Simulation summary

DFT (PBEsol) run on oxygen-deficient monoclinic HfO₂ (P21/c) with La at a cation fraction of 6.25%, compensating vacancies at 1.56% of the oxygen positions and plane-by-plane dopant filling of contiguous cation planes normal to the polar cell's b axis, supercell of Hf₃₀La₂O₆₃, σij = 0 for all components (remark: not checked against measurements) finished: shortest lattice parameter of the pseudocubic cell = 5.124 Å, intermediate axis length of the pseudocubic unit cell = 5.209 Å, longest pseudocubic axis = 5.284 Å